* Sc2SnS5 (C2/m, monoclinic): r2SCAN ΔEf -1.51 eV/atom
* AgScTe2 (R3m, rhombohedral): HSE06 ΔEf -0.98 eV/atom
* tetragonal scheelite BiVO4 (I41/a): r2SCAN+rVV10 ΔEf -2.18 eV/atom
* Sc7ZrO4 (R3m, rhombohedral): PBEsol ΔEf -2.01 eV/atom
* Ca6LaN2 (P-3m1): vdW-DF-cx ΔEf -0.59 eV/atom
* Cu5Ga2Al3O10 (R-3m): r2SCAN ΔEf -1.97 eV/atom
* ZnNiPdO4 (P4_122, tetragonal): r2SCAN+U ΔEf -1.16 eV/atom
* Zr2RhIrGeTe (Pmm2, orthorhombic): r2SCAN ΔEf -0.98 eV/atom
* ScSnSe3 (R-3, rhombohedral): r2SCAN+rVV10 ΔEf -1.13 eV/atom
* Y4C3Br4 (P2/m, monoclinic): r2SCAN+D4 ΔEf -1.37 eV/atom
* zinc chromate(VI) (Cmcm, orthorhombic): r2SCAN ΔEf -1.77 eV/atom
* Zr8Re (P-6m2, hexagonal): r2SCAN ΔEf 0.08 eV/atom